DFT results

formula	space group	system	method	remark	result
TaMo₂S₄	C2/m	at the lattice parameters of VMo₂S₄	HSE06 hybrid DFT	-	density of states within about 0.2 eV of the Fermi level 0.210 states/eV per atom
CeNi	Cmcm	+1% axial strain along [010] at fixed cross-section	PBEsol+SOC	-	density of states within about 0.2 eV of the Fermi level 2.777 states/eV per atom; mean Fermi velocity 1.160 10⁵ m/s
Co₇Al	Fm-3m	+0.8% biaxial strain parallel to (001)	r2SCAN meta-GGA	-	density of states within about 0.2 eV of the Fermi level 0.663 states/eV per atom; spin polarisation near the Fermi level -61.44 %; largest spin moment on one atom 1.879 μB; energy relative to the unstrained cell 0.321 meV/atom; mean in-plane stress, positive in tension 0.743 GPa
Na₅CuN₂	I4/mmm	-	GGA-PBEsol	-	density of states within about 0.2 eV of the Fermi level 0.429 states/eV per atom
Pd₂NiGa	P4/mmm	-	r2SCAN meta-GGA	-	density of states within about 0.2 eV of the Fermi level 0.642 states/eV per atom; mean Fermi velocity 3.170 10⁵ m/s; spin polarisation near the Fermi level -65.68 %; shear modulus (Hill average) 63.92 GPa; Young's modulus (Hill average) 171.7 GPa; elastic constant C11 251.2 GPa
TaWMo₂C₄	P3m1	-	LAK	-	density of states within about 0.2 eV of the Fermi level 0.317 states/eV per atom
PtCd₃	I4/mmm	-	HSE06 hybrid DFT	-	density of states within about 0.2 eV of the Fermi level 0.250 states/eV per atom; mean Fermi velocity 11.60 10⁵ m/s; shear modulus (Hill average) 30.69 GPa; Young's modulus (Hill average) 83.78 GPa; elastic constant C11 122.0 GPa; elastic constant C12 102.7 GPa
Au₅Zn₄Ge	P4/mmm	-	GGA-PBEsol	-	density of states within about 0.2 eV of the Fermi level 0.224 states/eV per atom
ScPt₅Sb	P4/mmm	3 GPa	optB88-vdW	-	density of states within about 0.2 eV of the Fermi level 0.169 states/eV per atom
Sn₃S₂Se₂Te₂	P3m1	-	PBEsol+SOC	-	density of states within about 0.2 eV of the Fermi level 0.246 states/eV per atom
AgSnSb	P3m1	+1% biaxial strain parallel to (0001)	r2SCAN meta-GGA	-	density of states within about 0.2 eV of the Fermi level 0.436 states/eV per atom; mean Fermi velocity 8.448 10⁵ m/s; energy relative to the unstrained cell 0.313 meV/atom; mean in-plane stress, positive in tension 0.299 GPa
Ni₃AgSn₂Sb	Cm	-1.5% biaxial strain parallel to (100)	r2SCAN meta-GGA	-	density of states within about 0.2 eV of the Fermi level 0.437 states/eV per atom; energy relative to the unstrained cell 3.990 meV/atom; mean in-plane stress, positive in tension -2.357 GPa
Hf₆NiBi₂	P-62m	-	HSE06 hybrid DFT	-	density of states within about 0.2 eV of the Fermi level 0.443 states/eV per atom
YPd₅Al₂	I4/mmm	10 GPa	GGA-PBEsol	-	density of states within about 0.2 eV of the Fermi level 0.245 states/eV per atom
ordered Sn₀.₆Ge₀.₄	Imm2	-1.5% axial strain along [001] at fixed cross-section	r2SCAN meta-GGA	-	density of states within about 0.2 eV of the Fermi level 0.053 states/eV per atom; energy relative to the unstrained cell 1.911 meV/atom; uniaxial stress, positive in tension -1.215 GPa
B20 nickel monosilicide	P2₁3	[001], [110] shear strain component = +1.5%	DFT-LDA	-	density of states within about 0.2 eV of the Fermi level 0.336 states/eV per atom
CaHgSn	P63/mmc	-	SG4	-	density of states within about 0.2 eV of the Fermi level 0.367 states/eV per atom
YPd2Al3	P6/mmm	-	r2SCAN meta-GGA	-	density of states within about 0.2 eV of the Fermi level 0.397 states/eV per atom
TaPt2Ni	I4/mmm	+3% uniaxial strain along [001], other dimensions held	GGA-PBEsol	-	density of states within about 0.2 eV of the Fermi level 0.420 states/eV per atom; mean Fermi velocity 4.925 10⁵ m/s; energy relative to the unstrained cell 15.81 meV/atom; uniaxial stress, positive in tension 11.63 GPa
NbAu₂	P6/mmm	+3% (0001) biaxial strain, out-of-plane dimension fixed	HSE06 hybrid DFT	-	density of states within about 0.2 eV of the Fermi level 0.209 states/eV per atom
Re₅Al	Cmmm	-	HSE06 hybrid DFT	-	density of states within about 0.2 eV of the Fermi level 0.643 states/eV per atom
Ca₂Pt₄AgSb₃	P-4m2	-	GGA-PBEsol	doubtful	density of states within about 0.2 eV of the Fermi level 0.419 states/eV per atom
V4AuAlGe2	P-6m2	-	AM05	-	density of states within about 0.2 eV of the Fermi level 1.038 states/eV per atom
CrRu5	P-62m	-	LAK	-	density of states within about 0.2 eV of the Fermi level 0.818 states/eV per atom
Ta2Au2C	R-3m	-	DFT-LDA	-	density of states within about 0.2 eV of the Fermi level 0.522 states/eV per atom
Hf5ZrC2	C2	-	BEEF-vdW	-	density of states within about 0.2 eV of the Fermi level 0.737 states/eV per atom
MgAu5Ag2	I4/mmm	+1.5% biaxial strain in the (100) plane	MS-B86bl	-	density of states within about 0.2 eV of the Fermi level 0.280 states/eV per atom
TiPd	P4/nmm	-	OFR2	-	density of states within about 0.2 eV of the Fermi level 1.034 states/eV per atom; mean Fermi velocity 2.310 10⁵ m/s
LaYNi₄Ga₂	P-6m2	+1.2% biaxial strain parallel to (0001)	DFT-LDA	-	density of states within about 0.2 eV of the Fermi level 0.597 states/eV per atom; energy relative to the unstrained cell 3.155 meV/atom; mean in-plane stress, positive in tension 2.745 GPa
Ti6CoAu	I4/mmm	-	r2SCAN+rVV10	-	density of states within about 0.2 eV of the Fermi level 1.096 states/eV per atom
La₄In₂O	I4/mmm	-	GGA-PBEsol	-	density of states within about 0.2 eV of the Fermi level 0.871 states/eV per atom; shear modulus (Hill average) 17.60 GPa; Young's modulus (Hill average) 47.85 GPa; elastic constant C11 108.9 GPa; elastic constant C12 38.45 GPa; elastic constant C13 40.67 GPa
In₂AlF₆	C2/m	-	GGA-PBEsol	-	density of states within about 0.2 eV of the Fermi level 0.059 states/eV per atom; shear modulus (Hill average) 26.61 GPa; Young's modulus (Hill average) 68.32 GPa; Poisson's ratio (Hill average) 0.284; longitudinal speed of sound in a polycrystal 4.246 km/s; transverse speed of sound in a polycrystal 2.333 km/s